First-principles data

| crystal | space group | theory | remark | energy of mixing from Zn8S6SeTe and Mg8S6SeTe in the Cm structure [meV/atom] |
|---|---|---|---|---|
| ordered Mg$_{0.625}$Zn$_{0.375}$S$_{0.75}$Se$_{0.125}$Te$_{0.125}$ | Cm | DFT (PBE) | doubtful: it includes the strain energy of another functional's geometry | 7.487 |